First-principles data

* α-cristobalite SiO2(101) surface with 4.9 single silanol groups per nm², band of the antisymmetric Si-C stretch of CH3 bonded to Si (mixed with the rock of CH3 bonded to Si; 2 modes per cell) at the reacting site before the step O-SiMe3* + AlCl3 → O-AlCl2* + SiMe3Cl (earlier: SiMe3(NMe2) binds at O-H and loses NMe2 as HNMe2), 1.6 nm² supercell: DFT-PBEsol (remark: such values missed their lab check in r2SCAN+rVV10; less sure, as it couples to atoms that were held) intensity-weighted band centre (harmonic) 670 cm-1